single layer of MoS$_2$, modified by S→F substitution at 2.9 per nm², recoil ejection of MoF from the surface, MoF kicked as a unit along the outward surface normal, shared ligands included, bound by 5 Mo-S and 1 F-Mo bonds, Mo 1.53 Å below the topmost atom, 1.40 nm² supercell, T = 0 K / r2SCAN / mean Bader charge on the bonded S neighbors before the kick: -0.56 e